r2SCAN+rVV10 with HSE06 band edges run on ordered In₀.₅Al₀.₅Sb [I4̄2d], Sbᵢ defect, at the allowed chemical potentials that minimize its formation energy (remark: further charges may be stable) finished: formation energy with Fermi level in mid gap = 2.95 eV
DFT-r2SCAN run on ZrRhZn(010) surface [Cmcm], top layer half a layer of Zn, then Rh finished: outer atoms move out from slab middle (Zn) = -0.03 Å